Simulation summary

[DFT-PBEsol] MnFe2Ni9 (P-3m1), +1.5% uniaxial strain along [1-100]: average transverse strain = -0.402 %
[DFT-PBE] silver lead oxide Ag5Pb2O6 (P-31m), -3.6% uniaxial strain parallel to [0001]: average transverse strain = 1.485 %
[DFT (r2SCAN)] Hg4SSeTe2 (P3m1), +0.8% uniaxial strain along [0001]: average transverse strain = -0.242 %
[PBE+D3(BJ)] Bi2Sb2Se3Te3 (R3m), +1% uniaxial strain along [1-100]: average transverse strain = -0.327 %